[r²SCAN] titanium monosilicide (space group Pnma, #62), self-supporting film (orientation (001), thickness 1.25 nm), [010] transport at 300 K projected on atom-centered spheres, slab of 20 atomic layers, each face cut at a mixed Si–Ti layer 1.13 Å above the next such layer: fraction of the ballistic conductance carried by layer 1 from the top (Ti) = 11.1 %, fraction of the ballistic conductance carried by layer 2 from the top (Si) = 0.6 %, fraction of the ballistic conductance carried by layer 3 from the top (Si) = 0.6 %, fraction of the ballistic conductance carried by layer 4 from the top (Ti) = 10.8 %, fraction of the ballistic conductance carried by layer 5 from the top (Ti) = 8.4 %, fraction of the ballistic conductance carried by layer 6 from the top (Si) = 0.8 %
[PBEsol + Boltzmann transport with a constant mean free path] ReGe2 (space group C2/m, #12), r2SCAN-relaxed structure, b < c < a (remark: the same calculation in r2SCAN missed its lab check; so anisotropic that a polycrystal's value can lie far from the mean): nH(295 K) from the magnitude of the mean Hall coefficient = 1.74 ×10²² cm⁻³, Hall-effect mobility at 295 K per nm of carrier mean free path = 1.08 cm² V⁻¹ s⁻¹
[CCSD(T)//ωB97X-D3(BJ)] gas-phase ion-pair formation e⁻ + MoCl(PMe3) → MoCl⁻ + PMe3⁺ + e⁻ (remark: not checked against measurements; a ground state's spin is unsure): thermochemical threshold Eth(0 K) = 8.34 eV
[HSE06] alpha-aluminum(III) oxide (space group R-3c, #167), In atom occupying an Al lattice site (InAl), charge +1, spin 1/2, about C1 symmetry, nucleus: Al with 6 O at 1.85 to 1.97 Å, 3.23 Å from the atom with the most spin (remark: the isotropic part lacks core polarization): smallest-magnitude principal component of A(²⁷Al) = -5.79 MHz, intermediate-magnitude principal value of the ²⁷Al hyperfine tensor = -7.46 MHz, principal ²⁷Al hyperfine coupling of largest magnitude = -7.74 MHz
[BEEF-vdW on rescaled rev-vdW-DF2 geometries] Mo(110) with one top-layer Mo atom replaced by Ir (remark: the same calculation in rev-vdW-DF2 missed its lab check on pure metals): formation energy of substitutional Ir on the Mo site (referenced to the elemental solids) = -0.57 eV, segregation energy E_seg with respect to the same type of site at a depth of 4.4 Å (negative if this site is favoured) = -0.89 eV
[RPBE//rev-vdW-DF2] SiH2OC(CH3)(CHC(CH3)(O)) adsorbed on Sc/Si-terminated ScSi(010) (axes c < a < b) (remark: the same calculation in rev-vdW-DF2 missed its lab check; the program warned about an electronic state): formation energy with CH4(g), H2O(g), SiH4(g) and H2(g) as reference species = 4.59 eV
[scalar-relativistic LDA] an isolated pair of neutral Zn and Au atoms, lowest electronic state found, head-on collision, by centre-of-mass energy (remark: not checked against measurements): turning-point distance for a collision energy of 1 eV = 1.865 Å, turning-point distance for a collision energy of 3 eV = 1.770 Å, turning-point distance for a collision energy of 10 eV = 1.597 Å, turning-point distance for a collision energy of 30 eV = 1.388 Å, turning-point distance for a collision energy of 100 eV = 1.133 Å, turning-point distance for a collision energy of 300 eV = 0.896 Å
[rev-vdW-DF2//r2SCAN+rVV10] clean TiN(100), reaction Ru(EtCp)(dmpd) → Ru(EtCp)* + dmpd* (Ru(EtCp)(dmpd) = (2,4-dimethylpentadienyl)(ethylcyclopentadienyl)ruthenium) at a full inhibitor layer of acetylacetone (enol) (bound by Hacac → C5H7O2* + ½ H2; 3.4 per nm²), less one molecule per cell,, cell footprint 1.78 nm² (remark: not checked against measurements; from a constrained structure, not a true saddle): TS energy relative to separated reactants = 4.89 eV, ΔETS, inhibited minus uninhibited surface, each at its best site = 4.51 eV
[HSE06 (relaxed in HSE06)] N_O defect in a-In-Ga-O (In/Ga = 1/1), on a threefold-coordinated O site with Ga (1.88, 1.90 Å) and In (2.18 Å) neighbors in the pristine host (remark: a learned potential made the glass; not checked against measurements, and a related check on crystals missed; one site in one model; may include the glass's own relaxation): correlation energy U including structural relaxation = -0.83 eV
[ωB97M-V/C-PCM//B3LYP-D4] the aqueous cleavage of the Si-Si bond of SiH2(OH)-SiH2F (a cluster model of silicon) by OH⁻, 3 further explicit waters, etchant at 1 mol/L, associative path (remark: this method missed its lab check): Gibbs free energy barrier at 25 °C (largest rise from the reactants or any preceding minimum) = 40.3 kJ/mol, log10 of the reaction rate per bond in 1/s from the Eyring equation at 25 °C with 1 M etchant = 5.7
[transition-state theory on r2SCAN+rVV10 with PBEsol's prefactor] one adsorbed Ir atom at an A-type step (square microfacet) of Ir(111) with an alternating Ir–Co step edge (remark: this method missed its lab check on barriers; the adatom is metastable, as it's lower once it enters or rearranges the surface; the added element's arrangement is assumed): hopping rate per path along the step edge, at its foot, at 25 °C = 1.3e-12 s⁻¹, hopping rate per path along the step edge, at its foot, at 100 °C = 1.1e-07 s⁻¹, hopping rate per path along the step edge, at its foot, at 250 °C = 0.048 s⁻¹, hopping rate per path along the step edge, at its foot, at 400 °C = 63 s⁻¹
[PBEsol (partly with r2SCAN force constants) + T-matrix and Boltzmann transport] 3C-gallium monophosphide, Mo atom occupying a Ga lattice site (MoGa), charge -1, defect conc. 1E20 cm-3, w/o free-carrier scattering (remark: the same calculation in r2SCAN missed its lab check on dopants that give free carriers; the defect's scattering is probably a little low; from a small supercell, whose images affect the defect strongly): κph at T = 200 K = 100 W m⁻¹ K⁻¹, κph at T = 400 K = 48.7 W m⁻¹ K⁻¹, κph at T = 600 K = 31.3 W m⁻¹ K⁻¹